PBEsol+SOC gives NbIrRhPt (space group Pmmm, #47) a density of states within about 0.2 eV of the Fermi level of 0.616 states/eV per atom and a mean Fermi velocity of 3.972 10⁵ m/s. revTPSS gives TiPt₃ (space group I4/mmm, #139) a density of states within about 0.2 eV of the Fermi level of 0.596 states/eV per atom and a mean Fermi velocity of 3.384 10⁵ m/s.